DFT results

When GaTi2B3 (#44) is calculated with AM05 (remark: doubtful: it includes the strain energy of another functional's geometry), the ΔE_mix vs. P6/mmm TiB2 and P6/mmm TiGa2 is 333.7 meV/atom.
When Ti2Ga3B (Imm2) is calculated with RPA@r2SCAN (remark: doubtful: the cell and its end members may not have kept one structure), the ΔE_mix vs. P6/mmm TiB2 and P6/mmm TiGa2 is 309.7 meV/atom.